Within PBEsol, HfTaSi2 (space group #123) is found to have a mean density of states in a window of roughly ±0.2 eV centred on E_F of 0.526 states/eV per atom, a ⟨v_F⟩ of 4.854 10⁵ m/s, a Voigt–Reuss–Hill shear modulus of 59.66 GPa, a Young's modulus (Voigt–Reuss–Hill average) of 157.8 GPa, a C11 of 225.6 GPa and a C12 of 176.2 GPa.

fcc Au was studied in RPBE, where its mean density of states in a window of roughly ±0.2 eV centred on E_F equals 0.295 states/eV per atom, its ⟨v_F⟩ equals 13.27 10⁵ m/s, its Voigt–Reuss–Hill shear modulus equals 16.30 GPa, its Young's modulus (Voigt–Reuss–Hill average) equals 46.81 GPa, its C11 equals 135.0 GPa and its C12 equals 115.2 GPa. As measured, it has a shear modulus of 28.5 GPa (fcc), a Young's modulus of 80 GPa, a C11 of 196 GPa (single crystal) and a C12 of 157 GPa (single crystal, 298 K, adiabatic).

Si5C4Sn (space group R3m) was studied in revTPSS, where its mean density of states in a window of roughly ±0.2 eV centred on E_F equals 0.220 states/eV per atom.

Within PW91, La2Au4GaSb (space group R-3m) is found to have a mean density of states in a window of roughly ±0.2 eV centred on E_F of 0.389 states/eV per atom.

Within PBEsol, Pr2CN2O2 (space group #164) is found to have a mean density of states in a window of roughly ±0.2 eV centred on E_F of 1.701 states/eV per atom, a spin polarization around the Fermi energy of 100 % and a highest spin magnetic moment among all atomic sites of 1.873 μB.

Within optB88-vdW, TaW (space group #67) is found to have a mean density of states in a window of roughly ±0.2 eV centred on E_F of 0.695 states/eV per atom and a ⟨v_F⟩ of 5.803 10⁵ m/s.

Within PBE, a 2D sheet of MoReS3Se is found to have a mean density of states in a window of roughly ±0.2 eV centred on E_F of 0.469 states/eV per atom.

CrW3C2N2 (space group Fmm2) was studied in WC, where its mean density of states in a window of roughly ±0.2 eV centred on E_F equals 0.377 states/eV per atom.